DFT results

r2SCAN predicts that hafnium substituting for gallium near the interface of amorphous HfO2 on amorphous InGa3Zn2O8 (6.2 Å into the amorphous InGa3Zn2O8 from interface 1, at a site bonded to 5 O) (remark: one site in one model; shallow levels aren't counted) has a stable charge state q for any E_F in the a-InGa3Zn2O8 gap of 1 e.
TASK gives C on Al's site near the interface of amorphous Al2O3 on amorphous InGa3Zn2O8 (0.6 Å into the amorphous InGa3Zn2O8 from interface 1, at a site bonded to 5 O) (remark: one site in one model; shallow levels aren't counted) a stable charge state q for any E_F in the a-InGa3Zn2O8 gap of 1 e.